Simulation summary

When wurtzite AlN (sheared by +1.5% between the [11̄00] and [112̄0] axes) is calculated with DFT-r2SCAN, the elastic strain energy is 0.991 meV per atom and the τ is 2.042 GPa.